1. Pt<sub>3</sub>LaGe (No. 63): DFT (r2SCAN) states at the Fermi level 0.45 per eV per atom